First-principles data

HSE predicts that rhombohedral NaCoSeS (R3m) has a calculated bandgap of 1.52 eV.

HSE predicts that KRu(SO4)2 (C2/m) has a calculated bandgap of 2.42 eV.

r2SCAN+rVV10 predicts that C14H14ClN3O2 (P21) has a calculated bandgap of 3.03 eV.

HSE predicts that trigonal CsPuVCl₆ (P312) has a calculated bandgap of 2.83 eV.